Crystal, System, Theory, d_NN(H–Sn) [Å], Spring constant for stretching between hydrogen and the closest tin atom [eV/Å²], Distance from H to each of its 5th through 6th closest O neighbors [Å], k_stretch(H–O) for the 5th–6th nearest O [eV/Å²], H–Sn distance (2nd to 3rd nearest Sn atoms) [Å], H–Sn stretching force constant for the 2nd to 3rd nearest Sn atoms [eV/Å²]
tetragonal rutile tin dioxide, "interstitial hydrogen atom, charge +1", r²SCAN, 2.43, 2.5, 2.49, -0.4, 2.59, 1.8